Simulation summary

Compound	Symmetry	System	Functional	Remark	Result	measured
Au$_{5}$CoIn$_{2}$	Pm	-	DFT (PBEsol)	-	average volume per atom 17.1 Å³/atom	-
Ag$_{2}$AuSn$_{4}$(0 0 1) surface	C2/m	16.6 Å thick	MS-PBEl	doubtful: it includes the strain energy of another functional's geometry	surface energy σ 0.59 J m⁻²	-
gamma-MoC	P-6m2	V substituting for Mo, 1 in 18	r2SCAN meta-GGA	-	lattice parameter a 2.905 Å; c-axis length 2.811 Å; avg. dopant–NN distance (6 neighbors) 2.174 Å; volume change per atom -0.566 %	-
AuZn(0 0 1) surface	P2$_{1}$3	10.0 Å thick	HISS+SOC	-	calculated energy band gap 0.00 eV	bulk AuZn (CsCl type, Pm-3m): band gap = 0 eV (a metal, no gap)
AgIn4	I4/m	(110) surface, 4.9 Å film	r2SCAN meta-GGA	-	surface energy σ 0.39 J m⁻²	-
As$_{2}$Ga$_{2}$In$_{3}$Sb$_{3}$	I$\bar{4}$m2	-	r²SCAN+rVV10	-	average volume per atom 29.5 Å³/atom	-
Ru$_{2}$TaTi$_{3}$	P4/mmm	neutral Ru on the Ti site (RuTi) (8-fold site), supercell size: 24 atoms, reference: pure elements	OFR2	doubtful: it includes the strain energy of another functional's geometry	formation energy E$_{f}$ 2.84 eV	-
InSe$_{3}$Y$_{4}$	I4/mmm	P substituting for Se (PSe) (site 2 of 2), site fraction 1/15	DFT (PBEsol)	-	substitutional energy 0.35 eV	-
Gd2O3	Ia-3	Mo substituting for Gd (site 2 of 2), 1 in 16	DFT (PBEsol)	-	lattice parameter a 10.66 Å; avg. dopant–NN distance (6 neighbors) 2.171 Å; volume change per atom -1.613 %	-
Al$_{3}$MnNi$_{2}$(1 1 0) surface	P4/mmm	4.0 Å thick	PBEsol+SOC	-	surface energy σ 1.94 J m⁻²	-
Bi$_{2}$CdRa$_{2}$	C2/c	In substituting for Cd (InCd), site fraction 1/6	MS-PBEl	doubtful: it includes the strain energy of another functional's geometry	substitutional energy 0.39 eV	-
CaLiPtSr	Cm	-	DFT (PBEsol)	-	average volume per atom 29.1 Å³/atom	-
platinum (Pt)	-	(111)-oriented film, thickness ≈ 9 Å, Pd substituted for the outermost Pt	HSE06 hybrid DFT	-	workfunction 5.31 eV	-
Ba2CuO4	I4/mmm	-	rev-vdW-DF2	doubtful: it includes the strain energy of another functional's geometry	formation energy from the elements -1.98 eV per atom	-
CuNbPt	-	(11$\bar{2}$0)-oriented film, thickness ≈ 9 Å, Ni substituted for the outermost Cu	HSE06 hybrid DFT	-	electronic DOS in a window of about ±0.2 eV centered on the Fermi energy 0.666 states/eV per atom	-
VHf2TaC4	R-3m	-	r2SCAN meta-GGA	-	formation energy from the elements -0.87 eV per atom	-
Al$_{11}$Cu$_{5}$	P4mm	Cd substituting for Al (CdAl) (site 7 of 7), 9.09% Cd doping	r2SCAN meta-GGA	-	electronic DOS in a window of about ±0.4 eV centered on the Fermi energy 0.330 states/eV per atom	-
Lu2Zr2O7	C2/m	(110) surface, 5.4 Å film	DFT (PBEsol)	-	surface energy σ 1.20 J m⁻²	-
Ga$_{2}$Ge$_{2}$O$_{7}$(0 1 0) surface	P2$_{1}$/c	14.6 Å thick	MACE-MPA-0 (machine-learned potential)	-	surface energy σ 0.79 J m⁻²	-
EuO$_{2}$Rb	R$\bar{3}$m	neutral Rb vacancy (VRb), supercell of 28 atoms	HSE06 hybrid DFT	-	electronic DOS in a window of about ±0.4 eV centered on the Fermi energy 0.174 states/eV per atom; spin polarization around the Fermi energy 97.57 %; total spin magnetic moment of the cell 41 μB; largest on-site spin moment 5.979 μB	-
Mg3Sc3Pd2Au	P-62m	(10-10) surface, 12.4 Å film	DFT (PBEsol)	-	workfunction 3.55 eV	-
ruthenium diboride (RuB$_{2}$)	Pmmn	(1 0 0)-oriented surface, 5.7 Å thick	GAM	-	electronic DOS in a window of about ±0.2 eV centered on the Fermi energy 0.363 states/eV per atom	-
GeMn$_{3}$Nb$_{2}$	P6$_{3}$/mmc	-	r2SCAN meta-GGA	-	net spin moment 0.72 μ_B/atom	-
MnCo5	P4/mmm	(110) surface, 3.4 Å film	DFT (PBEsol)	-	electronic DOS in a window of about ±0.2 eV centered on the Fermi energy 1.347 states/eV per atom; spin polarization around the Fermi energy -55.32 %; largest on-site spin moment 3.432 μB	-
zircon-type lutetium orthovanadate	-	Yb substituting for Lu (Yb$_\text{Lu}$), site fraction 1/6	MS0	doubtful: it includes the strain energy of another functional's geometry	substitutional energy -0.46 eV	-
AgAu$_{6}$In$_{2}$(1 0 0) surface	P4$_{2}$/mnm	13.3 Å thick	HSE06 hybrid DFT	doubtful: it includes the strain energy of another functional's geometry	surface energy σ 0.97 J m⁻²	-
Zr2AgAl2	P4/mbm	(100) surface, 6.6 Å film	vdW-DF3-opt2	-	electronic DOS in a window of about ±0.2 eV centered on the Fermi energy 1.105 states/eV per atom	-
Ca$_{2}$IKO$_{6}$	R3	-	HSE06 hybrid DFT	-	calculated largest eigenvalue gap in the neighborhood of the Fermi level 4.520 eV; calculated HOMO-LUMO gap 4.520 eV	-
Bi$_{2}$Hg(10$\bar{1}$0) surface	P$\bar{3}$m1	7.8 Å thick	DFT (PBEsol)	-	surface energy σ 0.40 J m⁻²	-
KTlAu2Te2	P-3m1	(11-20) surface, 4.7 Å film	MS0	-	EA 3.44 eV	-
potassium tin tribromide (KSnBr$_{3}$)	Cmcm	(1 0 0)-oriented surface, 6.4 Å thick	HLE16	-	EA 3.65 eV	-
Al$_{3}$In$_{2}$P$_{3}$Sb$_{2}$	R3m	Cd substituting for In (CdIn) (next to 1 P and 3 Sb), site fraction 1/8	SevenNet-l3i5 (machine-learned potential)	-	substitutional energy -0.25 eV	-